Relaxed structures from a DFT study of S on P's site next to a vacancy of In in InP (F-43m)

They can include metastable forms, forms that only their symmetry keeps from distorting, and reference structures, such as a clean host or a free molecule. Many lattices were held, and may come from another functional. Learned potentials proposed many of the starting structures, and made any amorphous part.

A supercell with the defect (107 In, 107 P and 1 S atoms, charge -2), relaxed in r2SCAN:
215
Lattice="0 0 17.7201 0 17.7203 0 -17.7203 0 0" pbc="T T T"
In -5.883 0 0
In -14.786 2.925 0.021
In -8.859 2.95 0.005
In -2.947 2.934 0
In -17.718 5.903 0.007
In -11.822 5.904 0.001
In -5.897 5.906 0.004
In -14.766 8.882 -0.001
In -8.86 8.864 0
In -2.93 8.893 0.019
In -11.833 11.819 0
In -5.876 11.834 0.019
In -8.862 14.767 0.007
In -11.841 17.702 0.018
In -17.608 11.936 0.079
In -14.869 14.685 0.1
In -2.826 14.879 0.089
In -0.083 17.614 0.106
P -16.245 1.439 1.477
P -10.339 1.473 1.475
P -4.407 1.457 1.491
P -13.295 4.426 1.476
P -7.375 4.426 1.48
P -1.471 4.42 1.479
P -16.244 7.393 1.477
P -10.339 7.384 1.478
P -4.418 7.39 1.474
P -7.378 10.344 1.475
P -13.306 10.355 1.491
P -1.443 10.382 1.472
P -10.348 13.297 1.478
P -4.387 13.323 1.473
P -13.329 16.245 1.475
P -7.376 16.245 1.476
P -16.454 13.505 1.677
P -1.255 16.029 1.691
In -14.855 11.936 2.835
In -2.827 17.631 2.841
In -17.714 2.914 2.949
In -5.888 2.938 2.947
In -2.948 5.898 2.949
In -11.827 8.872 2.949
In -5.904 8.858 2.95
In -8.868 11.822 2.948
In -11.856 14.775 2.945
In -11.826 2.939 2.956
In -14.772 5.907 2.952
In -8.859 5.902 2.951
In -0.001 8.882 2.955
In -2.948 11.819 2.957
In -5.888 14.768 2.952
In -14.869 17.62 3.036
In -8.862 17.713 2.953
P -16.455 16.042 4.214
P -1.47 1.443 4.422
P -13.313 1.457 4.411
P -7.373 1.468 4.428
P -16.243 4.422 4.424
P -10.34 4.427 4.428
P -4.426 4.425 4.432
P -13.299 7.391 4.431
P -7.385 7.384 4.43
P -1.474 7.382 4.425
P -10.346 10.346 4.43
P -4.43 10.339 4.434
P -16.239 10.382 4.396
P -13.332 13.303 4.417
P -7.384 13.295 4.425
S -1.479 13.292 4.428
P -10.348 16.242 4.423
P -4.387 16.247 4.397
In -14.856 14.885 5.783
In -17.608 17.64 5.782
In -11.833 0 5.901
In -14.768 2.936 5.903
In -8.856 2.946 5.9
In -2.929 2.925 5.879
In -17.717 5.898 5.898
In -11.818 5.911 5.903
In -5.905 5.903 5.901
In -14.788 8.892 5.886
In -8.868 8.867 5.899
In -2.953 8.853 5.902
In -11.849 11.848 5.872
In -5.913 11.817 5.904
In -0.005 11.823 5.897
In -8.868 14.772 5.898
In -2.947 14.764 5.901
In -5.876 17.701 5.886
P -16.239 13.324 7.338
P -1.442 16.248 7.338
P -16.258 1.462 7.366
P -10.339 1.476 7.38
P -4.421 1.473 7.375
P -13.292 4.431 7.379
P -7.381 4.427 7.381
P -1.479 4.424 7.375
P -16.244 7.39 7.373
P -10.339 7.387 7.383
P -4.432 7.38 7.384
P -13.295 10.349 7.371
P -7.387 10.337 7.384
P -1.482 10.34 7.381
P -10.346 13.29 7.374
P -4.429 13.287 7.381
P -13.307 16.229 7.364
P -7.378 16.245 7.376
In -14.766 0.001 8.838
In -17.716 2.943 8.844
In -11.826 8.871 8.849
In -14.788 11.835 8.828
In -11.827 14.771 8.847
In -0.001 14.765 8.838
In -2.93 17.701 8.826
In -8.86 0 8.856
In -5.897 2.946 8.853
In -11.819 2.953 8.858
In -14.77 5.909 8.853
In -8.862 5.904 8.855
In -2.949 5.899 8.854
In -5.905 8.862 8.858
In 0.002 8.862 8.858
In -8.868 11.822 8.853
In -2.953 11.818 8.867
In -5.904 14.771 8.861
P -13.294 1.476 10.334
P -7.38 1.476 10.337
P -1.475 1.468 10.328
P -16.245 4.428 10.331
P -10.338 4.431 10.336
P -4.428 4.427 10.338
P -13.293 7.388 10.332
P -7.385 7.384 10.336
P -1.477 7.382 10.338
P -16.244 10.347 10.33
P -10.339 10.338 10.333
P -4.432 10.336 10.341
P -13.299 13.289 10.329
P -7.385 13.291 10.336
P -1.474 13.296 10.338
P -16.244 16.244 10.327
P -10.339 16.242 10.335
P -4.418 16.246 10.33
In -11.822 -0.001 11.816
In -14.771 2.95 11.815
In -2.947 2.945 11.811
In -8.863 2.952 11.815
In -17.717 5.901 11.818
In -11.818 5.909 11.811
In -5.904 5.908 11.812
In -14.769 8.867 11.811
In -8.862 8.865 11.816
In -2.949 8.866 11.821
In -17.717 11.822 11.822
In -11.818 11.817 11.809
In -5.905 11.819 11.818
In -14.772 14.769 11.813
In -8.859 14.77 11.818
In -2.948 14.772 11.822
In -17.718 17.713 11.817
In -5.897 17.717 11.814
P -16.24 1.472 13.295
P -10.338 1.475 13.292
P -4.425 1.475 13.293
P -13.29 4.431 13.289
P -7.382 4.43 13.29
P -1.474 4.424 13.297
P -16.245 7.388 13.291
P -10.338 7.384 13.289
P -4.428 7.383 13.293
P -13.292 10.341 13.289
P -7.381 10.339 13.293
P -1.48 10.345 13.296
P -16.243 13.296 13.298
P -10.34 13.292 13.293
P -4.426 13.289 13.295
P -13.294 16.245 13.294
P -7.375 16.241 13.294
P -1.471 16.242 13.3
In -2.947 0 14.786
In -11.821 2.947 14.773
In -0.003 2.935 14.785
In -5.904 2.951 14.769
In -14.771 5.905 14.77
In -8.863 5.905 14.768
In -2.947 5.909 14.775
In -17.716 8.875 14.776
In -11.819 8.862 14.767
In -5.898 8.867 14.774
In -14.767 11.817 14.784
In -8.855 11.821 14.774
In -2.929 11.842 14.795
In -17.714 14.771 14.806
In -11.826 14.764 14.781
In -5.888 14.773 14.782
In -14.786 17.699 14.795
In -8.859 17.716 14.77
P -13.293 1.475 16.246
P -7.381 1.474 16.246
P -16.24 4.425 16.248
P -10.337 4.428 16.245
P -4.425 4.427 16.245
P -13.294 7.385 16.244
P -7.38 7.383 16.244
P -10.339 10.341 16.244
P -4.421 10.345 16.247
P -10.339 16.246 16.247
P -1.456 1.45 16.27
P -1.475 7.392 16.252
P -16.257 10.354 16.257
P -13.312 13.309 16.262
P -7.373 13.292 16.252
P -1.47 13.298 16.277
P -16.245 16.243 16.28
P -4.407 16.229 16.263
